Simulation summary

1. C5H4N2O2 (P21/m), at 1 GPa: HSE06+D3(BJ) electron effective mass m* 2.51 m0
2. lutetium gallium oxide LuGaO3 (Imma): LAK calculated bandgap 4.6 eV
3. potassium aluminum telluride KAlTe2 (P42/m), +1.5% biaxial strain in the (001) plane: mBJ hole effective mass mh* harmonically averaged over directions 1.211 m0
4. TaSSe, sheet, on the lattice of MoSSe: optB88-vdW density of states within about 0.2 eV of the Fermi energy 0.842 states/eV per atom